Crystal & Space group & Functional & Remark & Result \\
\hline
Hf2ZrPdCu2Al3 & Amm2, No. 38 & r2SCAN & metallic, and in good metals electrons carry most of the heat & ratio of bulk to shear moduli (K/G) 1.81; longitudinal acoustic velocity 5.43 km s⁻¹; transverse wave speed cT 3.06 km s⁻¹; Debye velocity 3.41 km s⁻¹; θD 397 K; minimum phonon thermal conductivity 0.99 W/mK \\
HoRhIn5 intermetallic & P4/mmm, No. 123 & r2SCAN & - & bare intraband plasma frequency ħω_p 4.96 eV; minimum Drude plasma frequency over polarization directions 4.20 eV; energy of the lowest plasmon mode 12.40 eV; negative of the ratio of the real to the imaginary part of the permittivity at 633 nm 0.05; solar absorptance of an opaque sample 39 %; daylight transmission at 10 nm thickness 18 % \\
rubidium potassium osmium oxide RbKOs2O8 & I-4m2, No. 119 & r2SCAN & - & 300 K effective density of valence-band states NV 2.8e+20 per cm³; spacing between the uppermost valence band and the next one of like spin 0.07 eV \\
Sc4Ni2Cu intermetallic & R-3m, No. 166 & r2SCAN & - & size of the Cu NMR quadrupolar coupling CQ 1.04 MHz; highest Cu NQR frequency 0.522 MHz \\